DFT results

r2SCAN gives the point defect C(i) in cubic Ho6 Ni16 Si7 [Fm-3m] (remark: 4f moments left out) a binding energy of a single interstitial C atom of 0.18 eV, a partial atomic volume of a single added C atom of 2.4 Å³ and a net cell magnetic moment change ΔM for one added C atom of 0.00 μ_B. r2SCAN gives the point defect C(i) in orthorhombic Ni4 Si1 Y1 [Cmmm] a binding energy of a single interstitial C atom of -1.44 eV, a partial atomic volume of a single added C atom of 10.8 Å³ and a net cell magnetic moment change ΔM for one added C atom of 0.00 μ_B. PBEsol gives interstitial C in La7Ni16 [I-42m] a binding energy of a single interstitial C atom of 0.14 eV, a partial atomic volume of a single added C atom of 13.6 Å³ and a net cell magnetic moment change ΔM for one added C atom of 0.00 μ_B. r2SCAN gives interstitial C in Re3Pt9B4 [P-62m] a binding energy of a single interstitial C atom of 1.14 eV, a partial atomic volume of a single added C atom of 4.5 Å³ and a net cell magnetic moment change ΔM for one added C atom of 0.00 μ_B. r2SCAN gives the point defect C(i) in cubic Ni4 Zn1 Zr1 [F-43m] a binding energy of a single interstitial C atom of -2.00 eV, a partial atomic volume of a single added C atom of 8.0 Å³ and a net cell magnetic moment change ΔM for one added C atom of 0.00 μ_B. r2SCAN predicts that interstitial C in KBaPd6 [P-6m2] has a binding energy of a single interstitial C atom of -0.48 eV, a partial atomic volume of a single added C atom of 20.5 Å³ and a net cell magnetic moment change ΔM for one added C atom of -1.88 μ_B. LDA gives the point defect C(i) in cubic Al7 Pd16 Ti6 [Fm-3m] a binding energy of a single interstitial C atom of 1.91 eV, a partial atomic volume of a single added C atom of 0.6 Å³ and a net cell magnetic moment change ΔM for one added C atom of 0.00 μ_B. r2SCAN predicts that the point defect C(i) in orthorhombic Ni4 Sc1 Si1 [Cccm] has a binding energy of a single interstitial C atom of -1.15 eV, a partial atomic volume of a single added C atom of 1.1 Å³ and a net cell magnetic moment change ΔM for one added C atom of 0.00 μ_B. r2SCAN predicts that interstitial C in TaPd9In2 [P4/mmm] has a binding energy of a single interstitial C atom of -1.09 eV, a partial atomic volume of a single added C atom of 6.8 Å³ and a net cell magnetic moment change ΔM for one added C atom of 0.00 μ_B. r2SCAN gives the point defect C(i) in tetragonal Ge2 Ni4 Sc1 [P42/mnm] a binding energy of a single interstitial C atom of -1.72 eV, a partial atomic volume of a single added C atom of 8.4 Å³ and a net cell magnetic moment change ΔM for one added C atom of 0.00 μ_B. r2SCAN predicts that the point defect C(i) in cubic Au1 Na1 Pd6 [Fm-3m] has a binding energy of a single interstitial C atom of -0.18 eV, a partial atomic volume of a single added C atom of 6.1 Å³ and a net cell magnetic moment change ΔM for one added C atom of -9.52 μ_B. PBEsol predicts that the point defect C(i) in tetragonal Pd27 Rh3 Y10 [I4/m] has a binding energy of a single interstitial C atom of 2.19 eV and a partial atomic volume of a single added C atom of 5.0 Å³. r2SCAN predicts that interstitial C in Ni18Ge7Si2 [R3m] has a binding energy of a single interstitial C atom of -2.97 eV, a partial atomic volume of a single added C atom of 7.7 Å³ and a net cell magnetic moment change ΔM for one added C atom of 0.00 μ_B. r2SCAN predicts that interstitial C in YNi4Sn [Cmmm] has a binding energy of a single interstitial C atom of -0.84 eV, a partial atomic volume of a single added C atom of 10.6 Å³ and a net cell magnetic moment change ΔM for one added C atom of 0.00 μ_B. r2SCAN gives the point defect C(i) in tetragonal As2 Ni4 U1 [P42/mnm] a binding energy of a single interstitial C atom of -1.87 eV, a partial atomic volume of a single added C atom of 10.9 Å³ and a net cell magnetic moment change ΔM for one added C atom of 0.21 μ_B. r2SCAN predicts that the point defect C(i) in cubic Lu1 Ni4 Sn1 [F-43m] has a binding energy of a single interstitial C atom of -1.20 eV, a partial atomic volume of a single added C atom of 14.6 Å³ and a net cell magnetic moment change ΔM for one added C atom of 1.46 μ_B. r2SCAN predicts that interstitial C in LaNi9Ge4 [I4/mcm] has a binding energy of a single interstitial C atom of -0.15 eV, a partial atomic volume of a single added C atom of 7.7 Å³ and a net cell magnetic moment change ΔM for one added C atom of 1.58 μ_B. r2SCAN predicts that the point defect C(i) in rhombohedral Ba1 Pt4 [R-3m] has a binding energy of a single interstitial C atom of -0.87 eV, a partial atomic volume of a single added C atom of 18.9 Å³ and a net cell magnetic moment change ΔM for one added C atom of 0.00 μ_B. r2SCAN gives interstitial C in Fe5AlSi4 [P4/mmm] a binding energy of a single interstitial C atom of -2.47 eV, a partial atomic volume of a single added C atom of 8.7 Å³ and a net cell magnetic moment change ΔM for one added C atom of 0.00 μ_B. r2SCAN predicts that the point defect C(i) in monoclinic As1 Pd30 Zn4 [C2/m] has a binding energy of a single interstitial C atom of -0.45 eV, a partial atomic volume of a single added C atom of 10.9 Å³ and a net cell magnetic moment change ΔM for one added C atom of -3.57 μ_B. r2SCAN gives the point defect C(i) in rhombohedral Ga3 Ho6 Ni13 [R-3m] (remark: 4f moments left out) a binding energy of a single interstitial C atom of 0.69 eV, a partial atomic volume of a single added C atom of -2.7 Å³ and a net cell magnetic moment change ΔM for one added C atom of 0.00 μ_B. r2SCAN gives the point defect C(i) in cubic Ni16 Tm6 Zn7 [Fm-3m] (remark: sensitive to the k-mesh) a binding energy of a single interstitial C atom of 0.21 eV. PBEsol predicts that interstitial C in WNi12Ge3 [Im-3m] has a binding energy of a single interstitial C atom of -1.68 eV, a partial atomic volume of a single added C atom of 8.5 Å³ and a net cell magnetic moment change ΔM for one added C atom of 0.00 μ_B. r2SCAN gives the point defect C(i) in tetragonal Ni15 Sb1 Ti4 [P4/m] a binding energy of a single interstitial C atom of -1.25 eV, a partial atomic volume of a single added C atom of 8.6 Å³ and a net cell magnetic moment change ΔM for one added C atom of 0.00 μ_B. r2SCAN predicts that interstitial C in ScNi4As2 [P42/mnm] has a binding energy of a single interstitial C atom of -2.34 eV, a partial atomic volume of a single added C atom of 12.6 Å³ and a net cell magnetic moment change ΔM for one added C atom of 0.00 μ_B.